At the DFT (r2SCAN) level, intermetallic Fe8Ga in I4/mmm shows a density of 7.96 g/cm³, an energy above competing phases of 18 meV/atom, a cohesive energy of 4.50 eV/atom and a states at Fermi level of 0.54 per eV per atom.
At the DFT (r2SCAN) level, La2MgCo2 in P4/mbm shows a density of 5.82 g/cm³, an energy above competing phases of 129 meV/atom, a cohesive energy of 3.76 eV/atom and a states at Fermi level of 0.59 per eV per atom.
At the DFT (r2SCAN) level, Sc2PS in R-3m shows a density of 3.47 g/cm³, a cohesive energy of 5.56 eV/atom and a states at Fermi level of 0.365 per eV per atom.
According to DFT (r2SCAN), La5RuTe4 in I4/m has a density of 6.46 g/cm³, an energy above competing phases of 14 meV/atom, a cohesive energy of 5.03 eV/atom and a states at Fermi level of 0.88 per eV per atom.
According to r²SCAN+U, V3W2O12 (vanadium tungsten oxide) in Pbcn has a density of 4.36 g/cm³, an energy above competing phases of 85 meV/atom and a states at Fermi level of 0.15 per eV per atom.
At the DFT (r2SCAN) level, Ba5Sb2O2 in P4/mmm shows a density of 5.26 g/cm³, an energy above competing phases of 34 meV/atom and a cohesive energy of 4.29 eV/atom.
At the DFT (r2SCAN) level, intermetallic CaHg3Sn in Pm-3m shows a density of 9.86 g/cm³, an energy above competing phases of 46 meV/atom, a cohesive energy of 1.66 eV/atom and a states at Fermi level of 0.60 per eV per atom.
At the DFT (r2SCAN) level, intermetallic Mn4Ni15Ga in P4/mmm shows a density of 8.71 g/cm³, an energy above competing phases of 1 meV/atom, a cohesive energy of 4.49 eV/atom and a states at Fermi level of 0.46 per eV per atom.
At the r²SCAN+rVV10 level, Nb5Te8 (niobium telluride) in C2/m shows a density of 7.41 g/cm³, an energy above competing phases of 33 meV/atom, a cohesive energy of 4.67 eV/atom and a states at Fermi level of 0.30 per eV per atom.
According to r²SCAN+rVV10, intermetallic Ba8AgGa2 in C2/m has a density of 4.73 g/cm³, an energy above competing phases of 7 meV/atom, a cohesive energy of 2.68 eV/atom and a states at Fermi level of 0.57 per eV per atom.
According to r²SCAN+U+rVV10, trirutile Cr2TeO6 has a density of 5.84 g/cm³ and an energy above competing phases of -124 meV/atom.
At the DFT (r2SCAN) level, OsAsSe in P21/c shows a density of 10.59 g/cm³, an energy above competing phases of -67 meV/atom and a cohesive energy of 4.85 eV/atom. As measured, OsAsSe (P21/c) has a density of 10.77 g/cm³ (arsenopyrite type, 298 K, X-ray density).
According to DFT (r2SCAN), ScTi3N (scandium titanium nitride) in Pmn21 has a density of 4.27 g/cm³, an energy above competing phases of 86 meV/atom, a cohesive energy of 5.37 eV/atom and a states at Fermi level of 0.71 per eV per atom.
At the DFT (r2SCAN) level, intermetallic LaIr2In7 in I4/mmm shows a density of 9.37 g/cm³, an energy above competing phases of 30 meV/atom, a cohesive energy of 3.92 eV/atom and a states at Fermi level of 0.52 per eV per atom.
At the r²SCAN+rVV10 level, In3SbS2 in Cc shows a density of 5.22 g/cm³, an energy above competing phases of 153 meV/atom and a cohesive energy of 3.18 eV/atom.
At the DFT (r2SCAN) level, TiAs (titanium arsenide) in P63/mmc shows a density of 5.90 g/cm³, a cohesive energy of 4.84 eV/atom and a states at Fermi level of 0.468 per eV per atom.
According to r²SCAN+U, CuNbO3 (copper niobium oxide) in C2/m has a density of 4.94 g/cm³ and an energy above competing phases of 23 meV/atom.
According to DFT (r2SCAN), Zn24NbV15O64 (zinc niobium vanadium oxide) in Cm has a density of 4.95 g/cm³, an energy above competing phases of 5 meV/atom and a cohesive energy of 4.98 eV/atom.
According to r²SCAN+U, CrZr2O6 (chromium zirconium oxide) in P-1 has a density of 5.65 g/cm³ and an energy above competing phases of 140 meV/atom.
At the r²SCAN+D4 level, GeNb2Te4 in P21/c shows a density of 6.82 g/cm³ and an energy above competing phases of -26 meV/atom.
According to DFT (r2SCAN), LiZnP (lithium zinc phosphide) in F-43m has a density of 3.69 g/cm³, an energy above competing phases of -132 meV/atom and a cohesive energy of 2.80 eV/atom.
At the DFT (r2SCAN) level, ZrSiS in P4/nmm shows a density of 4.90 g/cm³, an energy above competing phases of -101 meV/atom, a cohesive energy of 5.79 eV/atom and a states at Fermi level of 0.12 per eV per atom. As measured, it has a density of 4.91 g/cm³ (tetragonal, directly measured density).
At the r²SCAN+rVV10 level, RbGd2CuSe4 in Cmcm shows a density of 6.11 g/cm³, an energy above competing phases of -26 meV/atom and a cohesive energy of 4.78 eV/atom.
According to DFT (r2SCAN), lenaite (AgFeS2) has a density of 4.55 g/cm³, an energy above competing phases of -30 meV/atom and a cohesive energy of 3.80 eV/atom. In experiments on it, the density is 4.53 g/cm³ (chalcopyrite).